Calculated properties

| Crystal | Symmetry | System | Functional | Remark | Result |
|---|---|---|---|---|---|
| (100) Sc₂CoSi₂ surface | P4/mbm, tetragonal | 12.2 Å thin film | PBEsol | - | work function 3.59 eV |
| (112̄0) MgYbGa₄ surface | P6̄m2, hexagonal | 6.5 Å thin film | r²SCAN | doubtful: the cells may differ in a second way, such as a distortion that only some of them made, so their differences needn't come from the stated change | surface energy 1.00 J/m2 |
| Al₆P₃AsSb₂ | P3m1, trigonal | Ge replacing Al (Ge(Al)) (site 4 of 6), site fraction 1/18 | PBE0 | - | computed widest gap near the Fermi level 0.492 eV; largest spin moment on one atom 0.092 μB |
| (110) TiPdNiGa surface | F4̄3m, cubic | 6.4 Å thin film | PBEsol | - | density of states within about 0.2 eV of the Fermi level 0.658 states/eV per atom |
| Zr₃Sn | - | (001)-oriented slab, ~10 Å thick, outermost Sn replaced by Al | PBEsol | - | mean distance to the nearest neighbour 2.964 Å; height between the outermost atoms 7.487 Å; distance from a replaced site to the nearest atom of the rest of the film 2.926 Å |
| (100) Pb₃Sn₂Se₂Te₃ surface | C2/m, monoclinic | 6.4 Å thin film | HSE12 | - | electron affinity 4.14 eV |
| Y2CN2O2 | P-3m1 | (11-20) surface, 5.5 Å film | MVS | - | ionization potential 4.65 eV |
| Mg₃Zn₅S₅Te₃ | P3m1, trigonal | Ga replacing Zn (Ga(Zn)) (site 5 of 5), site fraction 1/15 | PBEsol | - | substitution energy 1.01 eV |
| gallium(III) telluride | I4₁md, tetragonal | P replacing Te (P(Te)) (2-fold site), site fraction 1/18 | HSE06 | - | lattice constant a 7.709 Å; lattice constant c 12.06 Å; mean distance from the doped site to its 2 nearest neighbours 2.364 Å; change in volume per atom -0.701 % |
| WMoSeTe₃ | - | neutral Mo-on-W antisite defect (Mo(W)) in a sheet, periodic cell with 36 atoms | rMS-RPBEl | doubtful | electron affinity 3.86 eV |
| Ti₇Mn₂ | C2/m, monoclinic | - | LDA | doubtful: it includes the strain energy of another functional's geometry | formation energy -0.12 eV/atom |
| Ti₂NiAu | P4mm, tetragonal | Cu replacing Ni (Cu(Ni)), site fraction 1/8 | r²SCAN | - | lattice constant a 3.172 Å; lattice constant c 6.020 Å; mean distance from the doped site to its 14 nearest neighbours 2.856 Å; change in volume per atom 0.302 % |
| KFeS₃ | R3̄m, rhombohedral | - | PET-OMat-S (machine-learned potential) | - | shear modulus (Hill average) 7.27 GPa; Young's modulus (Hill average) 20.16 GPa; elastic constant C11 54.53 GPa; elastic constant C12 36.12 GPa; elastic constant C13 17.63 GPa; elastic constant C33 33.15 GPa |
| La₆Ni₂In₂SbS₁₃ | P3, trigonal | - | PBEsol+DMFT | not the ground state | largest lasting moment of a d shell in the paramagnet 0.719 μB; largest instantaneous moment of a d shell 1.003 μB |
| KRb₂Ag₃O₆ | P2/m, monoclinic | - | PBEsol | - | electron effective mass 0.71 m_e |
| ScWN3 | P21/m | (010) surface, 3.5 Å film | TM | doubtful: it includes the strain energy of another functional's geometry | surface energy 1.33 J/m2 |